DFT results

Ti4AgAl5 [P4/mmm, No. 123] / HISS / density of electronic states g(E) within roughly 0.4 eV on either side of the Fermi level: 0.418 states/eV per atom